Cl6 K2 Sn1 Tl2 in #12 was studied in r²SCAN+rVV10, where its electron density of states mass equals 0.78 m_e, its effective density of conduction states at 300 K equals 1.7e+19 per cm³, its distance to the next conduction band equals 0.70 eV, its hole mass equals 1.9 m_e, its hole density of states mass equals 4.0 m_e and its effective density of valence states at 300 K equals 2e+20 per cm³.
Within r²SCAN, RbY2Cu3S5 in Cmcm is found to have an electron density of states mass of 0.99 m_e, an effective density of conduction states at 300 K of 2.5e+19 per cm³, a distance to the next conduction band of 0.00 eV, a hole mass of 1.6 m_e, a hole density of states mass of 2.3 m_e and an effective density of valence states at 300 K of 8.6e+19 per cm³.
As14 Ba3 in #14 was studied in r²SCAN+rVV10, where its electron density of states mass equals 2.7 m_e, its effective density of conduction states at 300 K equals 1.1e+20 per cm³, its distance to the next conduction band equals 0.00 eV, its hole mass equals 1.3 m_e, its hole density of states mass equals 3.0 m_e and its effective density of valence states at 300 K equals 1.3e+20 per cm³.
RbNaCa2Nb4O13 in P4/mmm was studied in r²SCAN, where its electron density of states mass equals 0.95 m_e, its effective density of conduction states at 300 K equals 2.3e+19 per cm³, its distance to the next conduction band equals 0.02 eV, its hole mass equals 3.5 m_e, its hole density of states mass equals 8.9 m_e and its effective density of valence states at 300 K equals 6.7e+20 per cm³.
Within r²SCAN+rVV10, Ca1 Cl6 In2 Mg1 in #148 is found to have an electron density of states mass of 1.5 m_e, an effective density of conduction states at 300 K of 4.5e+19 per cm³, a distance to the next conduction band of 0.13 eV, a hole mass of 1.7 m_e, a hole density of states mass of 6.0 m_e and an effective density of valence states at 300 K of 3.7e+20 per cm³.
Within r²SCAN, As2 Ba1 Ca1 O7 in #2 is found to have an electron density of states mass of 0.51 m_e, an effective density of conduction states at 300 K of 9e+18 per cm³, a distance to the next conduction band of 1.27 eV, a hole mass of 8.7 m_e, a hole density of states mass of 10 m_e and an effective density of valence states at 300 K of 8.4e+20 per cm³.
F6 K1 Na1 Pd1 in #149 was studied in r²SCAN, where its electron density of states mass equals 26 m_e, its effective density of conduction states at 300 K equals 3.4e+21 per cm³, its distance to the next conduction band equals 0.00 eV, its hole mass equals 15 m_e, its hole density of states mass equals 21 m_e and its effective density of valence states at 300 K equals 2.4e+21 per cm³.
Y2CoGeO6 in P21/c was studied in r²SCAN+U, where its electron density of states mass equals 26 m_e, its effective density of conduction states at 300 K equals 3.3e+21 per cm³, its distance to the next conduction band of its spin equals 0.00 eV, its hole mass equals 3.6 m_e, its hole density of states mass equals 3.5 m_e and its effective density of valence states at 300 K equals 1.7e+20 per cm³.
Within r²SCAN+rVV10, Cs2NpBr5Cl in I4mm is found to have an electron density of states mass of 13 m_e, an effective density of conduction states at 300 K of 1.2e+21 per cm³, a distance to the next conduction band of its spin of 0.00 eV, a hole mass of 22 m_e, a hole density of states mass of 13 m_e and an effective density of valence states at 300 K of 1.2e+21 per cm³.
Sr3OsN3 in P63/m was studied in r²SCAN, where its electron density of states mass equals 6.3 m_e, its effective density of conduction states at 300 K equals 3.9e+20 per cm³, its distance to the next conduction band of its spin equals 0.00 eV, its hole mass equals 0.35 m_e, its hole density of states mass equals 0.27 m_e and its effective density of valence states at 300 K equals 3.6e+18 per cm³.
Within r²SCAN+rVV10, C2H8AgAsF6N2 in #62 is found to have an electron density of states mass of 2.6 m_e, an effective density of conduction states at 300 K of 1e+20 per cm³, a distance to the next conduction band of 0.07 eV, a hole mass of 5.1 m_e, a hole density of states mass of 6.0 m_e and an effective density of valence states at 300 K of 3.7e+20 per cm³.
Within r²SCAN, Li2AgLaCl6 in R3 is found to have an electron density of states mass of 44 m_e, an effective density of conduction states at 300 K of 7.4e+21 per cm³, a distance to the next conduction band of 0.03 eV, a hole mass of 5.4 m_e, a hole density of states mass of 7.1 m_e and an effective density of valence states at 300 K of 4.8e+20 per cm³.
Lu1 O8 Rb1 Se2 in #12 was studied in r²SCAN, where its electron density of states mass equals 0.60 m_e, its effective density of conduction states at 300 K equals 1.2e+19 per cm³, its distance to the next conduction band equals 1.23 eV, its hole mass equals 6.8 m_e, its hole density of states mass equals 13 m_e and its effective density of valence states at 300 K equals 1.1e+21 per cm³.
Within r²SCAN, As2 Ca2 Ge1 in #14 is found to have an electron density of states mass of 1.1 m_e, an effective density of conduction states at 300 K of 2.7e+19 per cm³, a distance to the next conduction band of 0.27 eV, a hole mass of 1.7 m_e, a hole density of states mass of 3.1 m_e and an effective density of valence states at 300 K of 1.4e+20 per cm³.
Ra1 S4 Sn3 in #6 was studied in r²SCAN+rVV10, where its electron density of states mass equals 0.71 m_e, its effective density of conduction states at 300 K equals 1.5e+19 per cm³, its distance to the next conduction band equals 0.25 eV, its hole mass equals 0.54 m_e, its hole density of states mass equals 0.94 m_e and its effective density of valence states at 300 K equals 2.3e+19 per cm³.
Within r²SCAN, Rb4P2O7 in P63/mmc is found to have an electron density of states mass of 0.57 m_e, an effective density of conduction states at 300 K of 1.1e+19 per cm³, a distance to the next conduction band of 0.43 eV, a hole mass of 5.2 m_e, a hole density of states mass of 6.6 m_e and an effective density of valence states at 300 K of 4.3e+20 per cm³.
Within r²SCAN, Ca6 Fe1 N5 in #193 is found to have an electron density of states mass of 6.1 m_e, an effective density of conduction states at 300 K of 3.8e+20 per cm³, a distance to the next conduction band of its spin of 0.00 eV, a hole mass of 5.5 m_e, a hole density of states mass of 6.4 m_e and an effective density of valence states at 300 K of 4.1e+20 per cm³.
Ba2GeSe4 in Ama2 was studied in r²SCAN+rVV10, where its electron density of states mass equals 0.51 m_e, its effective density of conduction states at 300 K equals 9.2e+18 per cm³, its distance to the next conduction band equals 0.51 eV, its hole mass equals 1.4 m_e, its hole density of states mass equals 1.7 m_e and its effective density of valence states at 300 K equals 5.7e+19 per cm³.
Within r²SCAN, As3 Cu2 Mg3 O12 in #15 is found to have an electron density of states mass of 15 m_e, an effective density of conduction states at 300 K of 1.5e+21 per cm³, a distance to the next conduction band of its spin of 1.42 eV, a hole mass of 3.5 m_e, a hole density of states mass of 7.7 m_e and an effective density of valence states at 300 K of 5.3e+20 per cm³.
Within r²SCAN, NaAg2AlF8 in C2/m is found to have an electron density of states mass of 16 m_e, an effective density of conduction states at 300 K of 1.6e+21 per cm³, a distance to the next conduction band of its spin of 0.01 eV, a hole mass of 7.3 m_e, a hole density of states mass of 11 m_e and an effective density of valence states at 300 K of 9.5e+20 per cm³.
cesium tetrabromomanganate(II) in #62 was studied in r²SCAN+U+rVV10, where its electron density of states mass equals 0.45 m_e, its effective density of conduction states at 300 K equals 7.6e+18 per cm³, its distance to the next conduction band of its spin equals 0.20 eV, its hole mass equals 1.6 m_e, its hole density of states mass equals 3.7 m_e and its effective density of valence states at 300 K equals 1.8e+20 per cm³.
Within r²SCAN, ordered Ba0.75Ca0.25O in #38 is found to have an electron density of states mass of 0.82 m_e, an effective density of conduction states at 300 K of 1.9e+19 per cm³, a distance to the next conduction band of 0.18 eV, a hole mass of 1.0 m_e, a hole density of states mass of 2.4 m_e and an effective density of valence states at 300 K of 9.5e+19 per cm³.
Ba2CuF6 in I4/mmm was studied in r²SCAN, where its electron density of states mass equals 7.0 m_e, its effective density of conduction states at 300 K equals 4.6e+20 per cm³, its distance to the next conduction band of its spin equals 3.79 eV, its hole mass equals 1.8 m_e, its hole density of states mass equals 3.5 m_e and its effective density of valence states at 300 K equals 1.6e+20 per cm³.
Within r²SCAN+U, O12 Ta1 Tl2 U3 in #2 is found to have an electron density of states mass of 15 m_e, an effective density of conduction states at 300 K of 1.5e+21 per cm³, a distance to the next conduction band of its spin of 0.02 eV, a distance to the conduction bottom of the other spin of 0.01 eV, a hole density of states mass of 18 m_e and an effective density of valence states at 300 K of 2e+21 per cm³.